compound  space group  case  functional  remark  result
diamond cubic Si  -  Ti interstitial (Ti_i), charge +1, spin 3/2, about Td symmetry, nucleus: Si with 4 Si at 2.35 to 2.36 Å, 4.53 Å from the atom with the most spin, mean of 12 alike  PBEsol on HSE06 geometries  -  atomic spin population (Voronoi partitioning) 0.012 electrons
monoclinic HfO2  -  defect pair of an O vacancy and In replacing Hf (V_O–In_Hf), charge +2, spin 1/2, on the O site with 3 Hf at a mean 2.08 Å, about C1 symmetry, nucleus: Hf with 7 O at 2.04 to 2.26 Å, 4.56 Å from the atom with the most spin  PBEsol on HSE06 geometries  -  atomic spin population (Voronoi partitioning) 0.002 electrons
zinc-blende SiGe  F-43m  vacancy of Ge, an ordered alloy, charge -2, spin 1, about D2d symmetry, nucleus: Ge with 4 Si at 2.40 to 2.43 Å, 2.43 Å from the atom with the most spin, mean of 8 alike  PBEsol on HSE06 geometries  a lower, rearranged state exists; the state is in doubt  atomic spin population (Voronoi partitioning) 0.023 electrons
beta-Si3N4  -  Y replacing Si (Y_Si), charge 0, spin 1/2, about Cs symmetry, nucleus: Si with 4 N at 1.70 to 1.73 Å, 1.73 Å from the atom with the most spin  PBEsol on HSE06 geometries  -  atomic spin population (Voronoi partitioning) 0.006 electrons
α-quartz SiO2  P3221  Al on Si's site next to As on Si's site, charge -1, spin 1/2, about C1 symmetry, nucleus: Si with 4 O at 1.61 to 1.62 Å, 3.12 Å from the atom with the most spin  r2SCAN on HSE06 geometries  this charge is never the stable one  atomic spin population (Voronoi partitioning) 0.004 electrons
3C-SiC  #216  interstitial C (C_i), 3C polytype, charge 0, spin 1, about D2d symmetry, nucleus: Si with 4 C at 1.78 to 1.89 Å, 1.78 Å from the atom with the most spin, mean of 4 alike  HSE06  -  atomic spin population (Voronoi partitioning) 0.053 electrons; l = 0 projected spin population in the atom's PAW sphere 0.010 electrons; l = 1 component of the spin population in the atom's PAW sphere 0.015 electrons; d contribution to the site's PAW-sphere spin magnetisation 0.019 electrons
InGaZnO4  P2/m  Co on Ga's site, Ga and Zn ordered in rows, charge 0, spin 2, about Cs symmetry, nucleus: Co with 5 O at 1.87 to 2.16 Å, part of the defect and with the most spin  PBEsol on HSE06 geometries  -  atomic spin population (Voronoi partitioning) 2.885 electrons